We ran HSE06 on a (010) slab of Mg₂Pb₂Se₃Te (P1) (10.4 Å thick film) (remark: doubtful: the cell's symmetry or starting geometry may have kept it from a lower structure) and found that its computed direct gap Eg,dir is 1.613 eV. We ran PBEsol+D3 on the (110) surface of LiSb3O4Cl2 (Amm2) (5.6 Å film) (remark: doubtful: the cell's symmetry or starting geometry may have kept it from a lower structure) and found that its computed direct gap Eg,dir is 2.058 eV. When a (001) slab of KAuCl₄ (P2₁/c) (6.0 Å thick film) is calculated with HSE06, the computed direct gap Eg,dir is 3.145 eV. When Cd₃HgSe₄ (Pmc2₁) is calculated with HSE06, the computed direct gap Eg,dir is 1.080 eV. We ran HSE06@PBE on the (101) surface of Ge2Si (I41/amd) (11.6 Å film, hydrogen-capped) and found that its computed direct gap Eg,dir is 1.694 eV. When GaAl₃BAs₅ (Imm2) is calculated with HSE06, the computed direct gap Eg,dir is 1.470 eV. When BaAu₂SnS₄ (I222) is calculated with HSE06, the computed direct gap Eg,dir is 2.279 eV. We ran HSE06 on the (11-20) surface of In2Al2BAs5 (R3m) (8.0 Å film) and found that its computed direct gap Eg,dir is 1.791 eV. We ran GW (G₀W₀@r2SCAN) on a nanosheet of Sb₄STe₅ (Cm) (1 ML) and found that its computed direct gap Eg,dir is 1.300 eV. We ran HSE06 on a (100) slab of PtSiS (Pca2₁) (5.8 Å thick film) (remark: doubtful) and found that its computed direct gap Eg,dir is 2.548 eV. We ran mTASK on FrLuS₂ (R-3m) and found that its computed direct gap Eg,dir is 4.622 eV. We ran HSE06 on the (110) surface of KHSeO3 (P-1) (10.0 Å film) and found that its computed direct gap Eg,dir is 5.682 eV.